DFT results

compound & system & functional & remark & polarisation switching barrier [meV per formula unit] & ΔE(reversed − initial), same dopant site occupancy [meV per formula unit] & P$_{sp}$ (half the switching charge along c) [μC/cm²] \\
\hline
polar Pca2₁ phase of ZrO$_{2}$ with 6.25 cat.% Ge & (111) layer under equibiaxial strain of +2%, one Zr$_{30}$Ge$_{2}$O$_{64}$ special quasi-random cell, domain-wall-free switching with interchange of spacer and polar sublayers & r²SCAN & not checked against measurements; the polar phase is strongly distorted & 5.2 & 0.0 & 31.9 \\